DFT results

crystal; method; remark; result
Pnma germanium monosulfide (100)/R-3m cadmium cyanamide (01-12) stack, fit 2; r²SCAN+rVV10; -; "separation work 0.412 J/m^2; shortest interatomic distance across the interface 2.69 Å; interface dipole potential step ΔV 0.0119 eV"
P6_3/mmc carbon (0001)/P3_121 gallium phosphate (0001) stack; r²SCAN+rVV10; this method failed a lab check: work of separation; separation work 0.270 J/m^2
P6_3mc beryllium oxide (10-10)/P6_3/mmc indium monoselenide (0001) stack; r²SCAN+rVV10; -; "separation work 0.285 J/m^2; shortest interatomic distance across the interface 3.09 Å; interface dipole potential step ΔV -0.0246 eV"
Pmmn Cu3Sn (001)/I4_1/amd thorium tetrachloride (101) stack; r²SCAN+rVV10; this method failed a lab check: work of separation; separation work 0.384 J/m^2
P6_222 tantalum digermanide (0001)/Fm-3m gold (111) stack; r²SCAN+rVV10; -; "separation work 2.47 J/m^2; shortest interatomic distance across the interface 2.66 Å; ΔΦ (TaGe2 relative to Au) -0.723 eV"
Fm-3m Mg2Ge(111) on Fm-3m BaF2(111), fit 3; r²SCAN+rVV10; -; "separation work 0.602 J/m^2; shortest interatomic distance across the interface 1.89 Å; interface dipole potential step ΔV 1.10 eV"
P-3m1 SnSe2(0001) on C2/c LaNbO4(110), fit 3; r²SCAN+rVV10; -; "separation work 0.343 J/m^2; shortest interatomic distance across the interface 3.01 Å; interface dipole potential step ΔV 0.383 eV"
R-3 sodium bismuthate (0001)/Fm-3m sodium chloride (100) stack; r²SCAN+rVV10; -; "separation work 0.266 J/m^2; shortest interatomic distance across the interface 2.58 Å; interface dipole potential step ΔV -1.13 eV"